Computed values

Compound, Symmetry, Case, Functional, Result
Sc6Se5 (scandium selenide), C2/m, -, HSE, volume 21.0 Å³ per atom
RuI3, P63/mcm, +1.5% shear strain between [0001] and [1-100], LDA, density of states within about 0.2 eV of the Fermi level 0.890 states/eV per atom; energy relative to the unstrained cell 0.128 meV/atom; shear stress 0.093 GPa